Q: What does r2SCAN with HSE06 band edges give for Vac_Ba in double perovskite Ba2InNbO6 (at the chemical potential limit most favorable to the defect) (remark: further charges may be stable)?
A: The formation energy with Fermi level at valence band top (charge +2) is 3.30 eV, the formation energy with Fermi level at valence band top (charge 0) is 4.32 eV, the formation energy with Fermi level at valence band top (charge -1) is 4.80 eV and the formation energy with Fermi level at valence band top (charge -2) is 5.52 eV.

Task: estimate the r²SCAN result for a random alloy of MgTa1.286Bi0.714O6 (P42/mnm).
Answer: mean nearest neighbour distances (Ta–O) 1.99 Å and mean nearest neighbour distances (Bi–O) 2.09 Å

Task: estimate the HSE result for a (100)-oriented surface of PSe (No. 14) (Se-terminated, with 2 P beneath, from the bulk band edges).
Answer: ionization potential 6.23 eV

Task: estimate the r2SCAN with HSE06 band edges result for Se vacancy in Ag2Al2SeS3 (C2).
Answer: transition level above valence band (+2/0) 0.99 eV, transition level below conduction band (+2/0) 1.92 eV, transition level above valence band (0/-1) 2.32 eV and transition level below conduction band (0/-1) 0.59 eV

Q: What does r2SCAN with HSE06 band edges give for RbYO2 (No. 166) (remark: only lower bounds)?
A: The p type limit above valence band is 0.46 eV and the n type limit below conduction band is 1.24 eV.

Task: estimate the r2SCAN+rVV10 with HSE06 band edges result for Vac_Se in Ga2TeSe2 (No. 109).
Answer: unpaired electrons (charge +2) 0.00, unpaired electrons (charge 0) 0.00, unpaired electrons (charge -1) 1 and unpaired electrons (charge -2) 0.00

Task: estimate the HSE result for a disordered solid solution of (Sb0.375Bi0.625)2Se3 (No. 62).
Answer: computed gap bowing 0.15 eV

Task: estimate the HSE result for Cl on O's site in AuOF (R-3).
Answer: transition level above valence band (+1/0) 2.30 eV and transition level below conduction band (+1/0) 0.93 eV

Q: What does r2SCAN with HSE06 band edges give for Li_Sr in Sr2GeO4 (No. 33) (site 4a: 0.2 0.71 0.14)?
A: The transition level above valence band (+1/-1) is 0.85 eV and the transition level below conduction band (+1/-1) is 4.62 eV.

Task: estimate the r2SCAN with HSE06 band edges result for Al_Si in Al2SiO5 (No. 58) (at the chemical potential limit most favorable to the defect).
Answer: formation energy with Fermi level at valence band top (charge +1) 1.27 eV, formation energy with Fermi level at valence band top (charge 0) 1.44 eV and formation energy with Fermi level at valence band top (charge -1) 3.46 eV

Task: estimate the r²SCAN result for the (100) surface of epsilon1-Cu3Ge (Pmmn) (ending in Cu3Ge over Cu3Ge).
Answer: surface energy 1.08 J/m2

Q: What does HSE give for a (100)-oriented surface of beta-Fe2Mo3O12 (O-terminated, with O and MoO beneath, from the bulk band edges)?
A: The ionization potential is 9.39 eV.

Task: estimate the r2SCAN with HSE06 band edges result for Ho_Sr in SrMg3TiN4 (No. 88) (at the chemical potential limit most favorable to the defect) (remark: further charges may be stable).
Answer: formation energy with Fermi level at valence band top (charge +1) -0.89 eV, formation energy with Fermi level at valence band top (charge 0) 2.12 eV, formation energy with Fermi level at valence band top (charge -1) 5.74 eV, formation energy with Fermi level at valence band top (charge -2) 9.32 eV and formation energy with Fermi level at valence band top (charge -3) 13.06 eV

Task: estimate the r2SCAN+rVV10 result for a (21-30)-oriented surface of CdS (No. 186) (CdS-terminated, with CdS beneath, from the bulk band edges).
Answer: ionization potential 6.41 eV
Experimentally, CdS (phase not stated) has an ionisation energy of 7.26 eV (photothreshold).

Q: What does r2SCAN+rVV10 with HSE06 band edges give for Re on Mo's site in Mo2SeS3 (P3m1) (site 1b at 1/3 2/3 0.49) (remark: further charges may be stable)?
A: The unpaired electrons (charge +1) is 0.00 and the unpaired electrons (charge 0) is 1.

Task: estimate the HSE result for the Vac_O-H_i associate in sinoite (Si2N2O).
Answer: binding energy (positive if they attract) (Fermi level at the conduction band's bottom) -0.10 eV